formula; symmetry; functional; result
LiTlCd2Te4; I-42m; DFT (r2SCAN); r2SCAN electronic dielectric constant 8.22
CuAl3TeS4; C2; DFT (r2SCAN); "calculated density 3.38 g/cc; energy above the convex hull of competing phases 57 meV per atom; E_coh 4.15 eV per atom"
Mn2NiSi; F-43m; DFT (r2SCAN); "calculated density 6.80 g/cc; energy above the convex hull of competing phases 124 meV per atom; E_coh 4.24 eV per atom; DOS at EF 0.61 per eV per atom"
CaMgW2O8; C2/m; hybrid DFT (HSE06); volume 15.1 Å³/atom
Cs2La2Ti3O10; I4/mmm; r2SCAN+U; "G-modulus 47 GPa; E-modulus 114 GPa"
GeAs2Se4; P42/m; r2SCAN+rVV10; magnetic moment per atom 0.00 Bohr magnetons per atom
TlNi2GeVO7; R-3; r2SCAN+U; bulk modulus B0 69 GPa
Fe3NiAl4 (102) surface; P4/mmm; DFT (r2SCAN); surface energy γ 1.87 J m-2